Within r2SCAN, ScOF [P21/c] is found to have a highest polar longitudinal frequency of 794 cm-1.